First-principles data

PET-OMAD-S (machine-learned potential) predicts that In2Al3GaP6 (No. 8) has a bulk modulus B of 68 GPa.

TASK gives ordered Mg0.25Zn0.5Hg0.25S0.25Te0.75 (No. 38) a hole effective mass (harmonic mean over directions) of 0.278 m₀.

r²SCAN+rVV10 gives a 2D form of MnTe2 (manganese ditelluride) (No. 164) (1L) a work function Φ of 4.87 eV.

DFT (r2SCAN) gives neutral interstitial oxygen in Cr2Ir (No. 227) (supercell of 24 atoms, under iridium-rich conditions) a ΔE_f of 1.07 eV.

rVV10 gives a silicon atom occupying a gallium lattice site in In5GaSe3S3 (No. 156) (substitution level 1/4) (remark: doubtful) a substitution energy E_sub of 1.59 eV.

DFT (LDA) predicts that a neutral arsenic vacancy (next to 3 Al and 1 In) in InGaAlAs3 (No. 156) (relative to the pure elements, supercell of 24 atoms) has a ΔE_f of 3.32 eV.

DFT (PBEsol) predicts that the (001) W2P3 surface (No. 12) (7.6-Å-thick slab) has a work function Φ of 4.76 eV.

DFT (PBEsol) gives the (110) surface of FeCo5 (P4/mmm) (6.9 Å film) a specific surface energy of 2.95 J/m2.

DFT (PBEsol) gives the (100) Ti2Pt surface (No. 139) (9.4-Å-thick slab) a DOS within ~0.2 eV of E_F of 0.905 states/eV per atom.

PET-OMat-S (machine-learned potential) predicts that Ca2CdSbBi (No. 36) has an E_form of -0.71 eV/atom.

DFT (r2SCAN) gives the (010) surface of Cs2HOCl (P21/m) (9.3 Å film) a specific surface energy of 0.20 J/m2.

DFT (PBEsol) gives a niobium atom occupying a zirconium lattice site in YZrN2 (No. 166) (substitution level 1/7) a substitution energy E_sub of 1.54 eV.